Q: What does MACE-MPA-0 (machine-learned potential) give for Zr3ZnO (Cmcm)?
A: The average volume per atom is 17.2 Å^3/atom.

Task: estimate the r²SCAN result for a Ru-for-Fe substitution in L12 FePd3 (1 in 8) (remark: doubtful).
Answer: M_tot per cell 34.04 μB

Q: What does HSE give for the (010) surface of AgGa4Al3 (C2/m) (5.8 Å film) (remark: doubtful: it includes the strain energy of another functional's geometry)?
A: The surface formation energy is 0.63 J m⁻².

Task: estimate the PET-OMAD-S (machine-learned potential) result for a neutral Ge vacancy (site 9 of 12) in SnGe12Si (R3m) (42-atom cell, from the pure elements).
Answer: energy of formation 2.33 eV

Measurements on FeCo2Ga (Fm-3m) find a saturation moment per atom of 1.29 μB.
Task: estimate the r²SCAN result for FeCo2Ga (Fm-3m).
Answer: net magnetic moment μ 1.29 Bohr magnetons per atom

Q: What does GGA-PBEsol give for a (110) film of MgSc3Ir2 (about 9 Å thick (on the ordered crystal's own axes))?
A: The lattice constant a is 4.391 Å, the lattice parameter b is 11.77 Å, the nearest-neighbor distance averaged over all atoms is 2.715 Å and the vertical height h between the lowest and highest atoms is 6.991 Å.

Task: estimate the v2-sregTM result for the neutral Mg vacancy in ordered Mg0.5Zn0.5Pd (I4/mmm) (32-atom cell).
Answer: D(E) averaged from about 0.4 eV below to about 0.4 eV above EF 0.251 states/eV per atom

Q: What does HSE06+D3(BJ) give for RhSeSO8 (Cm)?
A: The largest atomic spin magnetic moment is 0.727 μB.

Q: What does HSE give for LaPd4Sn2 (P42/mnm) (remark: doubtful: it includes the strain energy of another functional's geometry)?
A: The heat of formation is -0.82 eV atom⁻¹.

Q: What does r²SCAN give for an Al-for-Fe substitution in V6FeIr (Pm-3) (1 in 4)?
A: The substitution energy E_sub is -0.54 eV.

Q: What does GGA-PBEsol give for Fe4B3 (C2/c)?
A: The heat of formation is -0.39 eV atom⁻¹.

Q: What does HSE give for VW8(1 0 0) surface (I4/mmm) (18.8 Å film)?
A: The computed band gap Eg is 0.00 eV.

Q: What does HSE06+D3 give for a two-dimensional (2D) nanosheet of HgHI (P1) (1 layer)?
A: The effective mass of electrons is 0.30 m_0.

Task: estimate the HSE result for InNiF6 (R-3).
Answer: net magnetic moment μ 0.12 Bohr magnetons per atom

Task: estimate the BEEF-vdW result for MnAu3 (I4/mmm).
Answer: net magnetic moment μ 1.06 Bohr magnetons per atom

Task: estimate the DFT-LDA result for Sn substituting for Al in Hf2WAl3 (R-3m) (1 in 12).
Answer: D(E) averaged from about 0.4 eV below to about 0.4 eV above EF 0.638 states/eV per atom

Task: estimate the GGA-PBEsol result for TaV5CrGa (Pmm2).
Answer: average volume per atom 13.5 Å^3/atom

Task: estimate the r²SCAN result for Ba2Au6AgZn(0 1 0) surface (C2/m) (6.9 Å film).
Answer: workfunction 3.79 eV

Task: estimate the r²SCAN+rVV10 result for a Zr-for-Al substitution in chalcopyrite silver aluminum selenide (I-42d) (1 in 10).
Answer: M_tot per cell 1 μB and largest atomic spin magnetic moment 0.598 μB

Task: estimate the PET-OMAD-S+D3(BJ) (machine-learned potential) result for Te substituting for Bi (site 1 of 2) in BiS2 (C2/m) (1 in 12).
Answer: substitution energy E_sub 1.49 eV

Q: What does r²SCAN give for B2 YAl?
A: The incompressibility is 66 GPa.

Q: What does r²SCAN give for LaYBC2 (I4mm)?
A: The lattice constant a is 3.798 Å and the lattice parameter c is 11.05 Å.

Q: What does MS1 give for Zr2AuGe2(1 0 0) surface (P4/mbm) (6.8 Å film)?
A: The D(E) averaged from about 0.2 eV below to about 0.2 eV above EF is 0.744 states/eV per atom.

Task: estimate the r²SCAN+SOC result for Ti3W(0 0 1) surface (Cmcm) (4.4 Å film).
Answer: workfunction 4.06 eV